Q: What does LAK give for Nb3VO10 in Pm, no. 6?
A: The orientationally averaged effective hole mass (harmonic average) is 2.111 m₀.

Q: What does MS-B86bl give for BaP2O4H4 in Ccce (-1% uniaxial strain along [001])?
A: The orientationally averaged effective hole mass (harmonic average) is 1.550 m₀.